DFT results

1. GaAlPSb (space group R3m), neutral gallium monovacancy, 28-atom host supercell, chemical potentials taken from the elemental phases: DFT (PBE) E_form 1.56 eV